{"formula": "CrGe2F6", "sg": "P-1", "xc": "MS1", "remark": "doubtful: it includes the strain energy of another functional's geometry", "formation energy [eV atom⁻¹]": -2.13}
{"formula": "Ta3ZnN", "sg": "Cmcm", "xc": "DFT-r2SCAN", "formation energy [eV atom⁻¹]": -0.62}